First-principles data

We ran r²SCAN on Fe$_6$Si$_2$B in P-62m and found that its compression modulus is 208 GPa. We ran r²SCAN on BaPd$_6$O$_{12}$ in C2/m and found that its Ba 5p PDOS per atom integrated over occupied states is 5.9, its normalized first moment of the occupied Ba 5p projected density of states about E$_F$ is -12.59 eV, its Pd 4d PDOS per atom integrated over occupied states is 8.0, its normalized first moment of the occupied Pd 4d projected density of states about E$_F$ is -4.60 eV, its O 2p PDOS per atom integrated over occupied states is 4.8 and its normalized first moment of the occupied O 2p projected density of states about E$_F$ is -4.55 eV. We ran r2SCAN shifted to the HSE06 gap on Ca$_2$MgSi$_2$O$_7$ in P2$_1$/c and found that its refractive index at 589 nm nearly parallel to a* is 1.66, its refractive index along the b axis at 589 nm is 1.67 and its refractive index n for 589 nm light polarised at 3° to the c axis is 1.67. As measured, Ca2MgSi2O7 (åkermanite, P-421m) has a refractive index of 1.633 (at 589 nm, in the basal plane). We ran r2SCAN+rVV10 shifted to the HSE06 gap on BiPoI in P3m1 and found that its refractive index in the long-wavelength limit is 3.66, its optical permittivity ε$_{opt}$ is 13.4, its RI at 589 nm is 5.00, its birefringence Δn at long wavelengths is 0.200, its Δn at 589 nm is 0.851 and its direct absorption onset at α = 1 μm⁻¹ is 1.29 eV. When BaCu3Te3 in P63/m is calculated with r2SCAN+rVV10, the Te 5p PDOS per atom integrated over occupied states is 4.9 and the normalized first moment of the occupied Te 5p projected density of states about E$_F$ is -2.86 eV. We ran r2SCAN shifted to the HSE06 gap on K$_2$Ru$_3$O$_8$ in C2/m and found that its refractive index n for 589 nm light polarised at 9° to the c axis is 2.50, its refractive index at 589 nm nearly parallel to a* is 2.15 and its refractive index along the b axis at 589 nm is 3.25. We ran r²SCAN on Ti$_3$SbN in Cmcm and found that its Im ε$_{inter}$ at ħω = 0.5 eV is 68, its Im ε$_{inter}$ at ħω = 0.75 eV is 48, its Im ε$_{inter}$ at ħω = 1 eV is 41, its Im ε$_{inter}$ at ħω = 1.25 eV is 32, its Im ε$_{inter}$ at ħω = 1.5 eV is 25 and its Im ε$_{inter}$ at ħω = 2 eV is 16. When C$_6$H$_4$O$_2$NCl in P-1 is calculated with r2SCAN+rVV10, the electron effective mass for density of states calculations is 3.0 m₀, the conduction band effective density of states N$_c$ at room temperature is 1.3e+20 cm^-3, the energy separation to the next conduction band is 0.05 eV, the valence-band hole effective mass is 7.4 m₀, the hole DOS effective mass is 6.4 m₀ and the N$_v$ at room temperature is 4.1e+20 cm^-3. We ran r2SCAN+rVV10 on Rb$_2$OsO$_3$ in P6$_3$/m and found that its mean atomic volume is 23.5 Å3/atom. We ran r²SCAN on DyRhGe2 in Immm and found that its elastic constant C$_{11}$ is 202 GPa, its elastic constant C$_{12}$ is 58.0 GPa, its elastic constant C$_{13}$ is 102 GPa, its elastic constant C$_{22}$ is 250 GPa, its elastic constant C$_{23}$ is 81.1 GPa and its elastic constant C$_{33}$ is 183 GPa. When Y2TaPt3Si4 in P-4m2 is calculated with r²SCAN, the electronic density of states at the Fermi level N(E$_F$) is 0.39 per eV per atom. We ran r²SCAN on Ni$_{21}$Zn$_2$B$_{20}$ in I4/mmm and found that its elastic constant C$_{11}$ is 415 GPa, its elastic constant C$_{12}$ is 180 GPa, its elastic constant C$_{13}$ is 174 GPa, its elastic constant C$_{33}$ is 409 GPa, its elastic constant C$_{44}$ is 87.5 GPa and its elastic constant C$_{66}$ is 104 GPa. We ran HSE06 on C$_{10}$H$_7$O$_5$W in P-1 and found that its calculated minimum direct band gap is 2.83 eV, its bandgap calculated with spin–orbit coupling (SOC) is 2.78 eV and its calculated min. direct gap (incl. SOC) is 2.79 eV. We ran r2SCAN+rVV10 shifted to the HSE06 gap on C$_{24}$H$_{18}$Cl$_4$N$_2$O$_8$ in P-1 and found that its calculated excess of the optical onset over the energy gap is 0.03 eV, its direct absorption onset at α = 10 μm⁻¹ is 3.24 eV, its direct contribution to the absorption coefficient at 589 nm is 0.00 per μm and its ideal solar conversion efficiency of a 0.5 micron thick PV cell without phonon-assisted absorption is 9.3 %. We ran r²SCAN on GeTa$_3$S$_6$ in P6$_3$/mcm and found that its Ge 4s PDOS per atom integrated over occupied states is 1.9, its normalized first moment of the occupied Ge 4s projected density of states about E$_F$ is -7.00 eV, its Ge 4p PDOS per atom integrated over occupied states is 1.8, its Ta 5d PDOS per atom integrated over occupied states is 4.0, its S 3p PDOS per atom integrated over occupied states is 4.4 and its normalized first moment of the occupied S 3p projected density of states about E$_F$ is -3.95 eV. We ran r²SCAN on AgZnGa$_6$ in C2/m and found that its Ga 4p PDOS per atom integrated over occupied states is 2.0 and its normalized first moment of the occupied Ga 4p projected density of states about E$_F$ is -3.77 eV. When Cu$_9$ZnAl$_2$ in P4/mmm is calculated with r²SCAN, the reflectivity for light of wavelength 450 nm is 48 %, the reflectivity for light of wavelength 550 nm is 56 %, the reflectivity for light of wavelength 633 nm is 89 % and the reflectivity for light of wavelength 650 nm is 91 %. When CoAu2(CN)8·8H2O in P-1 is calculated with r2SCAN+rVV10, the average Co Bader charge is 1.49 e, the average Au Bader charge is 0.87 e, the average C Bader charge is 0.92 e, the average O Bader charge is -1.26 e, the average N Bader charge is -1.35 e and the average H Bader charge is 0.64 e. We ran r2SCAN+rVV10 on Hg$_3$CdSe$_4$ in I-42m and found that its minimum cadmium–selenium bond distance d$_{min}$ is 2.64 Å and its minimum mercury–selenium bond distance d$_{min}$ is 2.66 Å. When BaCaSn in P4/nmm is calculated with r²SCAN, the elastic constant C$_{11}$ is 56.5 GPa, the elastic constant C$_{12}$ is 6.5 GPa, the elastic constant C$_{13}$ is 20.7 GPa, the elastic constant C$_{33}$ is 48.3 GPa, the elastic constant C$_{44}$ is 14.6 GPa and the elastic constant C$_{66}$ is 21.6 GPa. We ran r2SCAN+rVV10 on BaCdBi$_2$ in I4/mmm and found that its elastic shear modulus is 23.7 GPa, its E is 58.4 GPa, its Poisson's ratio ν is 0.23, its density is 8.29 g/cm3, its K is 34.8 GPa and its universal elastic anisotropy (A$_U$) is 0.49. Measurements on it find a density of 8.27 g/cm³ (SrZnBi2 type, single crystal, X-ray density, X-ray diffraction). When TlAc(BO$_3$)$_2$ in C2/c is calculated with r²SCAN, the minimum boron–oxygen bond distance d$_{min}$ is 1.34 Å, the minimum thallium–oxygen bond distance d$_{min}$ is 2.25 Å and the minimum actinium–oxygen bond distance d$_{min}$ is 2.48 Å. We ran r²SCAN on Fe$_3$Ge$_4$ in C2/m and found that its elastic shear modulus is 66.1 GPa, its E is 165 GPa, its Poisson's ratio ν is 0.25, its density is 7.30 g/cm3, its K is 107 GPa and its universal elastic anisotropy (A$_U$) is 0.87. When Ba$_2$Ag$_4$Au$_3$In in P-4m2 is calculated with r²SCAN, the plasma energy ħω_p is 4.07 eV, the Fermi velocity v$_F$ (rms) is 6.42 ×10⁵ m/s, the interconnect figure of merit ρλ is 20.5 ×10⁻¹⁶ Ω m², the lowest Drude plasma frequency is 3.97 eV, the ω$_p$,max is 4.12 eV and the resistivity–mean free path product along the best axis is 20.1 ×10⁻¹⁶ Ω m². When BaPdHfSe$_3$ in Cmcm is calculated with r²SCAN, the mean atomic volume is 24.1 Å3/atom. We ran r2SCAN+rVV10 on K$_3$BiNp$_2$Se$_6$ in C2/m and found that its calculated VBM–CBM gap is 1.47 eV. We ran r²SCAN on Pu$_2$Ti$_2$O$_5$S$_2$ in I4/mmm and found that its Im ε$_{inter}$ at ħω = 0.5 eV is 14, its Im ε$_{inter}$ at ħω = 0.75 eV is 8.6, its Im ε$_{inter}$ at ħω = 1 eV is 7.5, its Im ε$_{inter}$ at ħω = 1.25 eV is 5.2, its Im ε$_{inter}$ at ħω = 1.5 eV is 2.1 and its Im ε$_{inter}$ at ħω = 2 eV is 1.7. We ran r²SCAN on TiZnSn in Amm2 and found that its resistivity × MFP, worst axis is 29.9 ×10⁻¹⁶ Ω m². When Ag2Cr2TiS6 in P-31m is calculated with r²SCAN, the unsigned quadrupole coupling constant (QCC) of S is 4.46 MHz and the highest nuclear quadrupole resonance frequency of sulfur is 2.52 MHz. When Mn2VO6 in P42/mnm is calculated with r2SCAN+U, the mean atomic volume is 9.5 Å3/atom. We ran r²SCAN on WPt$_9$In$_2$ in P4/mmm and found that its average W Bader charge is 1.46 e, its average Pt Bader charge is -0.41 e and its average In Bader charge is 1.11 e. When C$_5$H$_5$Cs in Pnma is calculated with r2SCAN+rVV10, the principal EFG component V$_{zz}$ at the Cs site is -8.93 ×10²¹ V/m², the cesium electric field gradient (EFG) asymmetry parameter is 0.11, the unsigned quadrupole coupling constant (QCC) of Cs is 0.741 MHz and the highest nuclear quadrupole resonance frequency of cesium is 0.159 MHz.